Calculated properties

We ran rev-vdW-DF2 on the band of the symmetric C-H stretch of CH2 bonded to two C (2 modes per cell) at the reacting site after the step O-H* + SiMe3(NC4H8) → O-SiMe2(NC4H8)* + CH4 on α-cristobalite SiO2(101) with 4.9 single silanols per nm² (1.6 nm² cell) (remark: such values missed their lab check in r2SCAN+rVV10; the product may have lower forms) and found that its harmonic vibrational frequency (intensity-weighted average) is 2973 cm-1.

We ran r²SCAN+rVV10 on the band of the Ga-O stretch of OH bonded to Ga (one mode per cell) at the reacting site before the step O-SiH2(NHtBu)* + H2O → O-SiH2(OH)* + tBuNH2 (earlier: SiH2(NHtBu)2 binds at O-H and loses NHtBu as tBuNH2) on amorphous InGaZnO4 with 6.9 OH/nm² (simulation cell of 1.2 nm²) (remark: such values missed their lab check in r2SCAN+rVV10; one small patch, and a learned potential made the glass) and found that its harmonic frequency ω is 626 cm-1.

When the Mn_Ga–P_N pair in wurtzite gallium(III) nitride (charge 0, C3v symmetry, local vibrational mode: the 2nd highest of 2, 2-fold degenerate, in a phonon gap) is calculated with RPBE at r²SCAN's lattice (remark: its lab check passed, but had no case like this), the harmonic frequency ω is 435 cm-1.

We ran r²SCAN+rVV10 on the band of the umbrella of CH3 bonded to N (mixed with the antisymmetric deformation of CH3 bonded to Si; 4 modes per cell) at the reacting site after the step SiMe2(NMe2)2 → SiMe2(NMe2)* + NMe2* on clean monoclinic HfO2(-111) surface (simulation cell of 1.3 nm²) (remark: such values missed their lab check in r2SCAN+rVV10; the product may have lower forms) and found that its harmonic vibrational frequency (intensity-weighted average) is 1432 cm-1 and its harmonic frequency ω of the deuterated analog (D for H) is 1071 cm-1.